Computed values

crystal  space group  system  theory  mean of the two principal surface stresses (tension positive) [N/m]
LaCo2B2  I4/mmm  (103) surface, ending in Co over LaB2  r2SCAN meta-GGA  0.9
cubic antiperovskite La3AlN  -  (110)-oriented surface, outermost layer half a layer of La, subsurface LaAlN  r²SCAN+rVV10  1.2
Nb3GaC  Cmcm  (010)-oriented surface, outermost layer Ga, subsurface 2 Nb  r2SCAN meta-GGA  1.5
cubic ReO3  -  (110)-oriented surface, outermost layer half a layer of O, subsurface ReO  r2SCAN meta-GGA  -2.7
Sc6GeS5  C2/m  (10-1)-oriented surface, outermost layer Sc6GeS5, subsurface Sc6GeS5  r2SCAN meta-GGA  1.7
BaPdSi2  Pmmn  (010)-oriented surface, outermost layer Si, subsurface BaPd  r2SCAN meta-GGA  0.1
MgSc5N6  C2/m  (110)-oriented surface, outermost layer half a layer of Sc, subsurface N, Sc, N and Sc  r2SCAN meta-GGA  -0.5
CaAuAl4Ge2  R-3m  (0001) surface, ending in half a plane of Ca over Ge  r2SCAN meta-GGA  0.1